First-principles data

compound	space group	system	functional	remark	thermoelectric power at 300 K and a carrier density of 1e+18 cm⁻³ [μV/K]	thermoelectric power at 300 K and a carrier density of 1e+19 cm⁻³ [μV/K]	thermoelectric power at 300 K and a carrier density of 1e+20 cm⁻³ [μV/K]	thermoelectric power at 300 K and a carrier density of 1e+21 cm⁻³ [μV/K]
tetradymite (Bi2Te2S)	R-3m	holes	r2SCAN with spin–orbit coupling	The undoped crystal's own electrons and holes change the coefficient by 10 μV/K or more up to 10¹⁸ per cm³ at 300 K, up to 10¹⁹ at 600 K and up to 10²⁰ at 900 K, and the second set's often at heavier doping and lower temperature too. Those values, of which some even have their sign reversed, hang on the gap, and on giving electrons and holes the same relaxation time. r2SCAN usually makes a gap too narrow. HSE06 gives these bands a gap of 0.18 eV	388	277	126	40
SrMg2BiSb	P3m1, No. 156	electron carriers	HSE06 with spin–orbit coupling	-	-507	-311	-135	-33